{"formula": "amorphous SiO2 with 4.1 OH per nm², carrying the product of Ru(chd)(CO)3 → Ru(chd)(CO)2* + CO", "case": "H2 adsorbed, 1.45 nm² of surface per supercell", "xc": "transition-state theory on rev-vdW-DF2//r2SCAN+rVV10", "remark": "not checked against measurements; one patch of a glass that a learned potential made; the precursor's own reaction is doubtful; the slab has a lower form", "log10 k_des (k_des in s⁻¹) for desorption of the intact molecule at 250 °C": 12.9, "log10 k_des (k_des in s⁻¹) for desorption of the intact molecule at 350 °C": 12.8, "log10 k_des (k_des in s⁻¹) for desorption of the intact molecule at 450 °C": 12.6}